| compound | symmetry | case | functional | remark | defect formation energy [eV] |
|---|---|---|---|---|---|
| AgSbO₃ | #12 | neutral Hᵢ center, 30-atom cell, from the pure elements | r2SCAN | - | 0.31 |
| MgCd2Zn3Se6 | Cm | neutral Zn vacancy (site 3 of 3), 36-atom cell, from the pure elements | r2SCAN+rVV10 | doubtful: it includes the strain energy of another functional's geometry | 3.90 |
| La2Zn4SnGe3 | P-4m2 | neutral La vacancy, 30-atom cell, from the pure elements | PBEsol | - | 2.54 |
| Cd7SnS2Se6 | P1 | neutral Cd vacancy (site 5 of 7), 32-atom cell, from the pure elements | PET-OMAD-S (machine-learned potential) | - | 1.34 |
| Ga₂Al₂NP₃ | #160 | neutral V(P) center (next to 1 Al and 3 Ga), 32-atom cell, from the pure elements | r2SCAN | - | 3.37 |
| ZrTa₂Ir₂Ga₂ | #166 | neutral V(Ir) center, 28-atom cell, from the pure elements | PBEsol | - | 4.40 |
| YNi₂Al₃ | #191 | neutral V(Y) center (6-fold site), 36-atom cell, from the pure elements | PET-OMAD-S (machine-learned potential) | - | 3.41 |
| ordered PbS₀.₇₅Te₀.₂₅ | #6 | neutral Teᵢ center, 32-atom cell, from the pure elements | r2SCAN+rVV10 | - | 1.80 |
| NbCu₂ | #194 | neutral V(Cu) center (site 1 of 2), 36-atom cell, Cu-rich | PET-MAD-S 1.6 (machine-learned potential) | - | 2.12 |
| Hg₆S₂Se₃Te | #115 | neutral V(S) center, 24-atom cell, from the pure elements | AM05 | doubtful: it includes the strain energy of another functional's geometry | 1.04 |
| Hf2Zr2C3O | R-3m | neutral Hf vacancy, 32-atom cell, from the pure elements | HSE06 | doubtful: it includes the strain energy of another functional's geometry | 7.34 |
| Sr₂SbSnAs | #2 | neutral V(Sn) center, 30-atom cell, from the pure elements | optB88-vdW | doubtful: it includes the strain energy of another functional's geometry | 1.31 |